Calculated properties

Formula	Symmetry	Case	Theory	Remark	Result
ZrRhPdAu	Pmmm, #47	neutral Au_Pd defect, supercell of 32 atoms	r2SCAN+SOC	doubtful: the average over energy may be far from the value at the Fermi level itself, and can even change the other way	DOS near E_F (about ±0.4 eV) 0.538 states/eV per atom
Fe5Al8	I-43m	-	PBEsol+DMFT	-	largest long-lived d-shell local moment in the paramagnetic state 1.269 μB; largest instantaneous d-shell moment m_inst 2.030 μB
ordered In0.6Al0.4As0.8Sb0.2	Imm2, #44	-	PBEsol	-	volume 27.1 Å^3/atom
Cr4Al	I4/m, #87	-	HSE06	-	calculated E_g 0.00 eV
Zn6S5Se	C2, #5	neutral V_S defect (site 2 of 3), 36-atom simulation cell, with respect to the elemental phases	HSE06	-	energy of formation 3.98 eV
Ag2In	-	(001) film, about 12 Å thick ({0001} on the underlying hexagonal axes), with Au for the outermost In	r2SCAN	doubtful	DOS near E_F (about ±0.2 eV) 0.365 states/eV per atom
BaAuZnIn(11-20) surface	R3m, #160	9.1 Å thin film	LDA	doubtful: it includes the strain energy of another functional's geometry	surface energy σ 0.94 J/m^2
Zr4PdPt3Ge4	Pm	-	PBEsol	-	calculated E_g 0.00 eV
Ag5In	R32	Ga substituting for In, 1 in 4	r2SCAN+D4+SOC	-	DOS near E_F (about ±0.4 eV) 0.253 states/eV per atom
Bi3InSe6	Cm, #8	Ti_Bi defect (site 2 of 3), substitution level 1/9	SevenNet-0+D3(BJ) (machine-learned potential)	-	substitutional energy -1.92 eV
beta-Al2TiO5	Cmcm, #63	Sn_Al defect, substitution level 1/12	PBEsol	-	substitutional energy 5.49 eV
CoAu2Ga2	P3m1, #156	-	HISS	-	magnetization M 0.40 μB/atom
Be3ZnSe4	P-43m, #215	Bi_Se defect, substitution level 1/32	MS0	-	net magnetic moment of the simulation cell (spin only) 0.997 μB; maximum spin magnetic moment on a single atom 0.266 μB
Ga2GeBi	I-42d, #122	neutral V_Ge defect, supercell of 32 atoms	HSE06	-	DOS near E_F (about ±0.4 eV) 0.448 states/eV per atom
Rb2K2Zn2SiGe	Amm2	-	AM05	-	volume 32.3 Å^3/atom
ordered Na0.75Li0.25O	Amm2, #38	-	RPA@r2SCAN	-	mixing energy relative to LiO and NaO in the P42/mnm structure 26.67 meV atom⁻¹
B2 RuAl	-	-	v2-sregTM	-	DOS near E_F (about ±0.4 eV) 0.761 states/eV per atom
In3Se4	P-43m, #215	-	LDA	-	formation energy per atom -0.43 eV per atom
Ti2TaFe	P4/mmm, #123	neutral Ta_Fe defect, 32-atom simulation cell, with respect to the elemental phases	HSE06	doubtful: it includes the strain energy of another functional's geometry	energy of formation 1.50 eV
LaZrGe	P4/nmm	neutral Zr-on-La antisite, 24-atom cell	r2SCAN	-	displacement d_max of the most displaced host atom 0.131 Å
ordered Hf0.5Zr3.5PtCu	Cm, #8	-	PBEsol	-	volume 19.0 Å^3/atom
Mo3S5Te	-	Se_S defect (site 3 of 5) in a sheet, substitution level 1/15	r2SCAN+D3(BJ)	doubtful	valence band maximum below the vacuum level 5.45 eV
In6AsSb5	P4mm	-	LDA	-	DOS near E_F (about ±0.4 eV) 0.428 states/eV per atom
ScWO4	Cmmm	(010) surface, 6.9 Å film	HSE06	-	DOS near E_F (about ±0.2 eV) 0.308 states/eV per atom
ordered Sn0.75Ge0.25O2(001) surface	Immm, #71	10.0 Å thin film	r2SCAN	-	surface energy σ 1.31 J/m^2
Y3Cu4Zn2(110) surface	C2/m, #12	3.9 Å thin film	HISS	-	calculated E_g 0.00 eV
BaNiCu2(11-20) surface	R3m, #160	10.4 Å thin film	HSE06	doubtful: it includes the strain energy of another functional's geometry	surface energy σ 0.75 J/m^2
NaMn3O6	C2/m, #12	-	PBEsol+SOC	-	magnetization M 0.80 μB/atom
Sn2Ge2S3Se5	Pm	-	rVV10	-	volume 24.3 Å^3/atom
Y5SiSe4	I4/m	(100) surface, 18.1 Å film	HSE06	-	calculated E_g 0.00 eV
Ge2SnF8	C2/m	sheet, 2 layers	r2SCAN+rVV10	-	⟨d_NN⟩ 1.929 Å; vertical distance between the top and bottom atoms 7.695 Å; mean interlayer spacing ⟨d⟩ 4.955 Å
PdCd	-	film, in (110) orientation,, about 11 Å thick, with zinc in place of the outermost cadmium	TM	doubtful	DOS near E_F (about ±0.2 eV) 0.393 states/eV per atom